DFT results

formula & case & functional & remark & result \\
\hline
Ni adatom on freestanding monolayer 1T-HfSe₂ & - & r2SCAN+rVV10 & such values missed their lab check & (0/-1) acceptor level above the valence band 1.04 eV; (0/-1) acceptor level below the conduction band -0.08 eV; defect level ε(0/-1) with respect to the vacuum level -4.86 eV; (-1/-2) double acceptor level above the valence band 1.39 eV; (-1/-2) double acceptor level below the conduction band -0.43 eV; defect level ε(-1/-2) with respect to the vacuum level -4.51 eV \\
(101) surface of α-cristobalite SiO₂ at a coverage of 4.9 NH₂ nm⁻² & MoCl5 adsorbed, 1.63 nm² cell, gas at 10 Pa & transition-state theory on rev-vdW-DF2//r2SCAN+rVV10 & not checked against measurements; the slab has a lower form; the surface is metastable, as it has a lower form & log10(θ) at adsorption-desorption equilibrium for the intact molecule, 250 °C, reactions ignored -1.4 \\